Simulation summary

formula & space group & system & method & remark & result \\
\hline
Sc2RuNi & Fm-3m & - & PET-OMat-S (machine-learned potential) & - & lowest ω$_{opt}$(Γ) (< 0 if imaginary) 153.7 cm^-1 \\
HfBaAs$_{2}$ & #194 & - & SevenNet-l3i5 (machine-learned potential) & - & lowest ω$_{opt}$(Γ) (< 0 if imaginary) 39.88 cm^-1 \\
HfZr3TiO10 & R3m & - & SevenNet-0 (machine-learned potential) & - & lowest ω$_{opt}$(Γ) (< 0 if imaginary) -75.75 cm^-1 \\
BaNdV2O5 & P4/mmm & - & MACE-MPA-0 (machine-learned potential) & - & lowest ω$_{opt}$(Γ) (< 0 if imaginary) 60.39 cm^-1 \\
ScBN$_{2}$ & #160 & - & r2SCAN & - & lowest ω$_{opt}$(Γ) (< 0 if imaginary) 110.9 cm^-1 \\
La6Co2Pt & P-31m & - & PBEsol & - & lowest ω$_{opt}$(Γ) (< 0 if imaginary) 34.96 cm^-1 \\
Pd$_{2}$La$_{2}$O$_{7}$ & #227 & - & PET-MAD-S 1.6 (machine-learned potential) & - & lowest ω$_{opt}$(Γ) (< 0 if imaginary) 55.90 cm^-1 \\
Ir$_{5}$MoSi$_{4}$ & #123 & - & MACE-MPA-0 (machine-learned potential) & - & lowest ω$_{opt}$(Γ) (< 0 if imaginary) -55.69 cm^-1 \\
RhZnSi$_{2}$ & #129 & - & HSE06 & - & lowest ω$_{opt}$(Γ) (< 0 if imaginary) 89.66 cm^-1 \\
Cd$_{2}$Pb$_{2}$S$_{3}$Te & #99 & - & MACE-MPA-0 (machine-learned potential) & - & lowest ω$_{opt}$(Γ) (< 0 if imaginary) -109.6 cm^-1 \\
MgB2GeO6 & R-3 & - & PBEsol & - & lowest ω$_{opt}$(Γ) (< 0 if imaginary) 260.2 cm^-1; average high-frequency dielectric constant 3.373; n$_{avg}$ (long-wavelength limit, mean over directions) 1.837; optical birefringence (extraordinary minus ordinary) -0.147 \\
H$_{8}$P$_{2}$ClF & #216 & - & PBEsol & - & lowest ω$_{opt}$(Γ) (< 0 if imaginary) -110.0 cm^-1; average high-frequency dielectric constant 3.579; n$_{avg}$ (long-wavelength limit, mean over directions) 1.892; optical birefringence (extraordinary minus ordinary) 0.000 \\
Hg$_{7}$Se$_{6}$Te & #160 & - & Stillinger-Weber (force field) & - & lowest ω$_{opt}$(Γ) (< 0 if imaginary) 18.18 cm^-1 \\
HgGeSe & #156 & - & rev-vdW-DF2 & - & lowest ω$_{opt}$(Γ) (< 0 if imaginary) 55.24 cm^-1; 589 nm reflectivity 50.13 %; real refractive index (589 nm) 4.654; optical extinction coefficient at a wavelength of 589 nm 2.315; real refractive index (193 nm) 0.709; optical extinction coefficient at a wavelength of 193 nm 1.782 \\
Hg$_{3}$Cd$_{3}$S$_{2}$Te$_{4}$ & #6 & - & PET-OMat-S+D3(BJ) (machine-learned potential) & - & lowest ω$_{opt}$(Γ) (< 0 if imaginary) 11.25 cm^-1 \\
NiCu2Mn2O6 & R3 & - & PET-OMat-S+D3(BJ) (machine-learned potential) & - & lowest ω$_{opt}$(Γ) (< 0 if imaginary) -116.0 cm^-1 \\
Co$_{7}$Cr & #187 & - & MEAM (force field) & - & lowest ω$_{opt}$(Γ) (< 0 if imaginary) 103.1 cm^-1 \\
Ga$_{2}$Np & #227 & - & MACE-MPA-0 (machine-learned potential) & - & lowest ω$_{opt}$(Γ) (< 0 if imaginary) 68.53 cm^-1 \\
Zn$_{2}$CaO$_{3}$ & #156 & at 3 GPa & PBEsol & - & lowest ω$_{opt}$(Γ) (< 0 if imaginary) 45.24 cm^-1 \\
C$_{2}$H$_{3}$P & #36 & at 3 GPa & HSE06+D3 & - & lowest ω$_{opt}$(Γ) (< 0 if imaginary) 93.70 cm^-1 \\
CaCu2O3 & Cmmm & - & MACE-MPA-0 (machine-learned potential) & - & lowest ω$_{opt}$(Γ) (< 0 if imaginary) 23.18 cm^-1 \\
Bi$_{2}$Ba$_{3}$P$_{4}$ & #15 & - & SevenNet-0 (machine-learned potential) & doubtful: it relaxed to a cell whose proportions differ from the given one's by over 8% & lowest ω$_{opt}$(Γ) (< 0 if imaginary) 39.51 cm^-1 \\
PtCo$_{2}$Ti$_{3}$Si$_{3}$ & #8 & - & PET-OMat-S (machine-learned potential) & - & lowest ω$_{opt}$(Γ) (< 0 if imaginary) 98.67 cm^-1 \\
C5H5BrClN & Pca21 & - & r²SCAN+D3(BJ) & - & lowest ω$_{opt}$(Γ) (< 0 if imaginary) 17.42 cm^-1 \\
CuFe2Se4 & C2/m & - & r2SCAN & doubtful & lowest ω$_{opt}$(Γ) (< 0 if imaginary) 57.72 cm^-1 \\
CuNb2O6 & C2/m & - & PET-OMat-S (machine-learned potential) & not the ground state & lowest ω$_{opt}$(Γ) (< 0 if imaginary) -126.2 cm^-1 \\
UBa$_{2}$Na$_{2}$O$_{2}$S$_{4}$ & #2 & ε$_{biax}$ = +4.5% in the (001) plane, all other strains zero & r2SCAN & - & lowest ω$_{opt}$(Γ) (< 0 if imaginary) 71.09 cm^-1; average high-frequency dielectric constant 4.446; n$_{avg}$ (long-wavelength limit, mean over directions) 2.109 \\
C$_{14}$H$_{12}$F$_{4}$Br$_{2}$N$_{2}$ & #14 & - & PET-MAD-S 1.6+D3(BJ) (machine-learned potential) & - & lowest ω$_{opt}$(Γ) (< 0 if imaginary) 26.95 cm^-1 \\
Mn2FePb3 & Cmmm & - & LDA & - & lowest ω$_{opt}$(Γ) (< 0 if imaginary) 70.56 cm^-1 \\
GaCu$_{2}$CoSc$_{4}$ & #166 & - & PBEsol & - & lowest ω$_{opt}$(Γ) (< 0 if imaginary) 83.15 cm^-1 \\
RuFe$_{2}$Cr & #139 & - & MACE-MPA-0 (machine-learned potential) & - & lowest ω$_{opt}$(Γ) (< 0 if imaginary) 114.6 cm^-1 \\
K2ZnSnSe4 & I-42m & - & PBEsol & - & lowest ω$_{opt}$(Γ) (< 0 if imaginary) 69.65 cm^-1; average high-frequency dielectric constant 6.260; n$_{avg}$ (long-wavelength limit, mean over directions) 2.502 \\